Computed values

* adsorbate-free Ru (0001) facet, surface Ru atom (bonded to H and 9 Ru, and to B of the adsorbate; level with the adsorbate-free surface's top heavy atom; one of 3 alike) beside intact adsorbed BH3, adsorbate coverage of 0.99 per nm²: r2SCAN ΔSCF on r2SCAN+rVV10 geometries (remark: its lab check passed, but had no case like this) Ru 3d5/2 XPS peak position on a Fermi-referenced binding-energy scale calibrated with one measured line 279.79 eV, Ru 3d5/2 CLS relative to the substrate component -0.20 eV, Ru 3d5/2 initial-state shift vs. the substrate line -0.23 eV, Ru 3d5/2 final-state shift vs. the substrate line 0.03 eV
* RuAl(110) (clean surface), surface Ru atom (bonded to 6 Al and 4 Ru, and to Cl of the adsorbate; 0.2 Å above the adsorbate-free surface's top heavy atom; one of 4 alike) beside intact adsorbed NbCl5, adsorbate coverage of 1.00 per nm²: PBEsol ΔSCF on r2SCAN+rVV10 geometries (remark: its lab check passed, but had no case like this; its calibration, in a metal, may not carry over; at best metastable, as a reacted form is lower) Ru 3d5/2 XPS peak position on a Fermi-referenced binding-energy scale calibrated with one measured line 278.96 eV